Computed values

Compound, Space group, System, Functional, Remark, Result
(110) surface of germanium with every outermost atom terminated by a single hydrogen atom, -, "etch step (*Ge)(*GeH)2GeH + HBr(g) → (*Ge)(*GeH)2GeBr + H2(g) (HBr replacing H), A_cell = 1.36 nm²", r2SCAN+rVV10, this method missed its lab check on barriers, E_a (from the adsorbed state) 1.13 eV; E_TS (relative to separated reactants) 0.97 eV; reverse activation barrier with respect to the adsorbed final state 1.27 eV
"AlN(0001), with three F for every four top Al atoms", -, "surface Al atom (bonded to 3 N, and to C of the adsorbate; 1.7 Å below the adsorbate-free surface's top heavy atom) beside reacted AlMe2Cl (split into C2H6Al (on Al and F) and Cl (on Al)), coverage 1.00 per nm²", HSE06 ΔSCF on r2SCAN+rVV10 geometries, "its lab check passed, but had no case like this; the slab has an unscreened polarization field; the slab's own field lowers the top's lines by roughly 0.55 eV against the substrate's; its calibration, in a metal, may not carry over; other products may be lower", Al 2p3/2 core-electron binding energy (CEBE) from the adsorbate-free substrate's vacuum level on a scale anchored to one measured line 80.10 eV
Nb3Si, "I-4, #82", after r2SCAN structural relaxation, r2SCAN + Boltzmann transport with a constant mean free path, "this method missed its lab check; a component's sign depends on the scattering that is assumed; the bands' parts of the mean Hall coefficient nearly cancel, so unequal scattering could change even its sign", "initial slope dρ_H/dB of the ordinary Hall resistivity for B ∥ a at 295 K (negative if electron-like) 1.17 ×10⁻¹⁰ m³/C; 295 K low-field ordinary Hall coefficient (B along c, electrons negative, holes positive) -1.93 ×10⁻¹⁰ m³/C; ordinary R_H at 295 K (low-field limit, directional average, negative if electron-like) 0.137 ×10⁻¹⁰ m³/C"
TaN (tantalum mononitride), "P-62m, #189", "V_N–Cl complex, Cl with 5 Ta and 4 N neighbors", r2SCAN+rVV10 on rescaled r2SCAN geometries, "not checked against measurements; the small cell strains the interstitial, raising its energy", "interstitial Cl–vacancy binding energy without zero-point correction (positive = attractive) 3.63 eV; E_b(Cl–vacancy) for interstitial Cl (positive = bound, incl. r²SCAN ZPE) 3.63 eV"
Σ19 (116)[1-10] symmetric tilt grain boundary in fcc Cu, -, -, r2SCAN + Landauer transport, this method missed its lab check; may include another fault beside the boundary; a lower structure may exist; may depend on the cell's size, areal resistance 0.134 fΩ m²; mean electron reflectance 13.2 %; Landauer conductance per unit cross-sectional area 0.9786 ×10¹⁵ S/m²
gas-phase dissociation GeH3(SMe)⁻ → GeH3⁻ + SMe, -, -, ωB97M-V//ωB97X-D3(BJ), not checked against measurements; the ion is at best metastable, fragmentation energy at 0 K 1.20 eV
sinoite (disilicon dinitride oxide), -, "Zn_{Si} defect, M_tot = 3 μ_B at q = +1, M_tot = 2 μ_B at q = 0, metastable state at q = 0", r²SCAN, the spin is unsure, ΔQ (+1/0) 1.05 amu^½ Å; ΔR_max between charge states +1 and 0 0.10 Å
one Al atom on substrate-free monolayer 1H-MoS2 with an isolated O_S point defect in the top S sublayer, -, at the highest point of the minimum-energy path through the sheet, r2SCAN+rVV10, -, "out-of-plane position relative to the sheet centre plane -1.03 Å; Bader partial charge of aluminum 2.37 e; Hirshfeld atomic spin moment, Al 0.08 μB; M_tot 1 μB; shortest Al–O distance d_min 1.84 Å; shortest Al–S distance d_min 2.09 Å"
perovskite-type ScRh3B, -, after r2SCAN structural relaxation, HSE06, -, Sharvin conductance per unit area through the (001) plane 0.546 ×10¹⁵ S/m²; Sharvin conductance per unit area through the (110) plane 0.518 ×10¹⁵ S/m²; Sharvin conductance per unit area through the (111) plane 0.538 ×10¹⁵ S/m²
one Cr atom on free-standing monolayer 1H-NbS2 with one S vacancy in the upper face, -, where it lands from above, rev-vdW-DF2, -, "Bader partial charge of chromium 0.90 e; Hirshfeld atomic spin moment, Cr 2.81 μB; M_tot 3.76 μB; shortest Cr–S distance d_min 2.19 Å; shortest Cr–Nb distance d_min 2.87 Å"
Ti2CN, "I41/amd, #141", "vacancy-mediated Mo diffusion, ordered-alloy cell, substitutional defect at Ti as a complex with a Ti monovacancy", optB86b-vdW on r2SCAN geometries, the same calculation in r2SCAN missed its lab check, activation energy of diffusion at a fixed vacancy concentration 4.30 eV
gaseous TiC10H27N3Si in the saturated vapor over solid Ti2(C6H15NSi)2(NMe2)4 (C6H15NSi has SMILES CC(C)(C)[Si](C)(C)[N-2]), -, "molecular crystal, space group P21/c, 2 formula units per primitive cell", r2SCAN-D4//rev-vdW-DF2, "the same calculation in rev-vdW-DF2 missed its lab check on differences between like compounds; melting and decomposition are ignored; this method overstates metal-organics' vapor pressures, on average over tenfold", equilibrium mole fraction at the temperature corresponding to a vapor pressure of 1 mmHg 9.3e-22
NiCl2 + SiH3 → NiCl + SiH3Cl reaction with all species adsorbed on Ni/Si-terminated NiSi(111), -, -, harmonic transition-state theory on RPBE//rev-vdW-DF2, further bonds break past the saddle, "300 °C reverse rate constant per site at unit coverages, log10(k/s⁻¹) 11.3"
CCHCCHCHCHCO* → CCHCHCHCCHC* + O* on Rh(111), -, -, harmonic transition-state theory on rev-vdW-DF2, this method missed its lab check on barriers, "lg(k_fwd/s⁻¹) at 200 °C -3.1; lg(k_fwd/s⁻¹) at 300 °C -0.3; lg(k_fwd/s⁻¹) at 400 °C 1.7; 300 °C reverse rate constant per site at unit coverages, log10(k/s⁻¹) -1.4"
reaction Ru(EtCp)(dmpd)* → Ru(CH3C(CH)CHC(CH2)CH3)(EtCp)* + H* on Ru(0001) precovered with 10.1 H per nm², -, "1.59 nm² cell, dmpd: 2,4-dimethylpentadienyl", harmonic transition-state theory on RPBE//rev-vdW-DF2, "the search may have missed a lower arrangement of the layer; any barrier to entering the layer is left out; may be too fast, as any rise to the separated fragments isn't counted", "log10 γ (reaction probability per gas-phase collision with the surface, no blocking by the layer, 300 °C) -22.5"
O vacancy in the vicinity of the a-InGaZnO4/a-SiO2 interface (model no. 2), -, "5.4 Å into the amorphous SiO2 from interface 1, total charge 0, reaction: Si-Si + a free H atom → Si• + H-Si, or a bridge of H", HSE06, "one path at one site in one model; the start was held apart, and is no minimum; a doubtful saddle; no saddle lies above both ends; not checked against measurements", activation energy of the forward reaction 0.00 eV
GaP (gallium(III) phosphide), "F-43m, #216", intrinsic stacking fault (ISF) on (111), HSE06 on r2SCAN geometries, -, fault energy per unit area 39.1 mJ/m²
CH3CHNHCH3 adsorbed on Co/Si-terminated CoSi2(110), -, -, rev-vdW-DF2, -, "q_ads (Bader) -0.67 e; work-function difference between the surface with and without the adsorbate, one adsorbate per 1.21 nm² -0.89 eV; wavenumber of the stiffest harmonic adsorbate mode 3175 cm-1"
N2H4 adsorbed on the Ir (211) facet, -, -, detailed balance with unit sticking on rev-vdW-DF2, this method missed its lab check on binding energies, log10 of the desorption rate constant in s⁻¹ at 200 °C -4.2; log10 of the desorption rate constant in s⁻¹ at 300 °C -0.5; log10 of the desorption rate constant in s⁻¹ at 400 °C 2.0
isolated system of one neutral yttrium atom and one neutral lead atom, -, "ΔE = E_pair − ΣE_atom, lowest electronic state identified", scalar-relativistic CCSD(T), "not checked against measurements; lacks spin-orbit coupling, which matters here", two-body interaction energy at 1.1 Å separation 189.9 eV; two-body interaction energy at 1.2 Å separation 127.7 eV; two-body interaction energy at 1.3 Å separation 87.25 eV; two-body interaction energy at 1.4 Å separation 60.13 eV; two-body interaction energy at 1.5 Å separation 41.25 eV; two-body interaction energy at 1.6 Å separation 28.16 eV
the aqueous cleavage of the Si-N bond of Si(NH2)(OH)2-N(SiH3)2 (a cluster model of silicon nitride) by F⁻, -, "3 further explicit waters, etchant at 1 mol/L, associative path", ωB97M-V/SMD//B3LYP-D4, this method missed its lab check, "ΔG(separated reactants → reactant complex) at 25 °C 19.5 kJ/mol; G_rel of the 1st TS (forming Si–F bond, 25 °C, zero at separated reactants) 41.4 kJ/mol; relative Gibbs energy of the intermediate adduct (25 °C, separated reactants taken as zero) 30.7 kJ/mol; relative free energy of TS2 at 25 °C (Si-N cleavage, separated reactants taken as zero) 80.2 kJ/mol; G_rel of the product complex (25 °C, reference: infinitely separated reactants) -9.2 kJ/mol"
amorphous Si3N4 with 4.3 NH2 and 4.3 NH per nm², -, "tetrakis(dimethylamido)titanium adsorbed, 1.16 nm² cell, gas at 10 Pa", transition-state theory on ωB97M-V//r2SCAN+rVV10, not checked against measurements; one patch of a glass that a learned potential made; the slab has a lower form, "log10 θ_mol,eq (fractional, non-reactive) at 250 °C -5.5"
a 6-atom In cluster on monolayer WSe2, -, "lowest form found, unreacted with the surface", HSE06+D3(BJ)//r2SCAN+rVV10, the same calculation in r2SCAN+rVV10 missed its lab check, energy released per atom when isolated adatoms aggregate into the cluster (positive if exothermic) 0.81 eV; binding energy per atom relative to free atoms (positive = bound) 1.91 eV; ΔE of fission into supported clusters of size 4 and 2 1.39 eV
Ga-O bond-breaking step in wet etching of Ga2O3 (modeled by the Ga(OH)2(H2O)-OGa(OH)2(H2O) cluster) by liquid water, -, "pure-water hydrolysis, 3 explicit water molecules added", LC-ωPBE-D3(BJ)/SMD//B3LYP-D4, "this method missed its lab check; includes the metal's uptake of water; the metal may hold too few waters; forms with a further bridge, which can be much lower, were left out", "ΔG(separated reactants → reactant complex) at 25 °C -5.1 kJ/mol; transition-state Gibbs energy with respect to the separated reactants (Ga–O scission, 25 °C) 30.1 kJ/mol; G_rel of the product complex (25 °C, reference: infinitely separated reactants) 3.1 kJ/mol"
"Si(100)-(2×1), with one OH and one H on each dimer, and every OH on the same side of the row", -, "reaction O-H* + MoO2Cl2 → O-MoOCl2(OH)*, 1.18 nm² cell, gas at 10 Pa", transition-state theory on optB88-vdW//r2SCAN+rVV10, "r2SCAN+rVV10 missed its lab check on sticking probabilities; a higher saddle may lie on the way; an unconfirmed saddle; from a constrained structure, not a true saddle; with estimated vibrations", log10(k/s⁻¹) from the adsorbed state at 250 °C 3.1
wurtzite indium(III) nitride, "P63mc, #186", "F_{i} defect, with Δμ_F = -3.76 eV relative to the elemental phase", r2SCAN with HSE06 band edges + a hydrogenic model with r2SCAN's band mass, an unsure finite-size correction; a lower state may be missing; not checked against measurements, defect formation energy of the 0 charge state for E_F at the valence band edge 3.18 eV
"H-WSTe on WSe2 (bilayer, AbA CaC, Te-W-S bottom to top)", -, "stacking notation starts at the bottom, capitals mark anions, common in-plane lattice imposed on the layers", LDA, not checked against measurements, energy of the valence band top measured from the vacuum level above -6.022 eV; E_CBM − E_vac (top side) -4.969 eV
amorphous SiO2 with a surface OH density of 4.1 nm⁻², -, "F atom (in C2F3O2; bonded to C; one of 3 alike) of the adsorbed product of the step OH* + CF3COOH → O2CCF3* + H2O, θ = 0.69 nm⁻²", HSE06 ΔSCF on r2SCAN+rVV10 geometries, "not checked against measurements; one small patch, and a learned potential made the glass; the surface is metastable, as it has a lower form; the product may have lower forms", ΔBE(F 1s) vs. F bonded to C in CF3COOH(g) -0.55 eV
Co_i in amorphous CaMgSi2O6, -, "in charge state 0, mean value across supercells", PBEsol on r2SCAN geometries, not checked against measurements; a learned potential made the glass; an electronic state is unsure, diffusion barrier for 10 Å of travel starting at the global-minimum site 1.87 eV
Zr2Al, "I4/mcm, #140", after r2SCAN structural relaxation, HSE06, -, Sharvin conductance per unit area through the (001) plane 0.599 ×10¹⁵ S/m²; Sharvin conductance per unit area through the (100) plane 0.451 ×10¹⁵ S/m²; Sharvin conductance per unit area through the (110) plane 0.451 ×10¹⁵ S/m²; Sharvin conductance per unit area through the (101) plane 0.608 ×10¹⁵ S/m²; Sharvin conductance per unit area through the (111) plane 0.575 ×10¹⁵ S/m²
gas-phase reaction CoCp(CO)2 + NH3 → Co(NH2)(CO)2 + CpH, -, -, PBE0-D3(BJ), not checked against measurements; a ground state's spin is unsure, "heat of reaction at 298 K (ΔH, negative if exothermic) 176.1 kJ/mol; entropy of reaction, ΔS_rxn (T = 298 K, P = 1 bar) 66 J/(mol K)"
interstitial O in amorphous InGaZnO4 of low density (5.53 g/cm³), -, "at a site where it rests at charge 0 as a peroxide ion, with O bonded to Zn at 2.05 Å, Zn at 2.05 Å, Zn at 2.35 Å, and O bonded to Zn at 2.14 Å, In at 2.20 Å, In at 2.26 Å, Fermi level at the conduction band minimum, against ½O2", DD-PBE0, "a learned potential made the glass; not checked against measurements, and a related check on crystals missed; one site in one model", E_f (q = 0) 1.06 eV; E_f (q = -2) -1.85 eV